compound	symmetry	system	functional	shortest Ga–O bond length, q = 0 [Å]	displacement of Ga from the lattice site in charge state 0 [Å]
rhombohedral AlLaO3	No. 167	Ga_Al defect	r2SCAN	1.95	0.00